First-principles data

DFT-PBE predicts that Pb2HfTiO6 [P4mm] ((100)-plane biaxial strain: -1.5%) has an orientationally averaged effective hole mass (harmonic average) of 0.542 m_e, an elastic strain energy of 4.366 meV per atom and a direction-averaged in-plane stress σip (positive for tension) of -3.163 GPa.
revPBE predicts that Pb2TiSnO6 [I4mm] ((001)-plane biaxial strain: +1.5%) has an orientationally averaged effective hole mass (harmonic average) of 0.826 m_e, an elastic strain energy of 3.254 meV per atom and a direction-averaged in-plane stress σip (positive for tension) of 2.244 GPa.
DFT-PBE predicts that a sheet of W2Se3Te (+0.8% biaxial strain in its plane) has an orientationally averaged effective hole mass (harmonic average) of 0.444 m_e, an elastic strain energy of 1.515 meV per atom and a mean normal membrane stress (tension positive) of 1.016 N/m.
GLLB-SC gives NaInTe2 [I4/mcm] an orientationally averaged effective hole mass (harmonic average) of 0.553 m_e.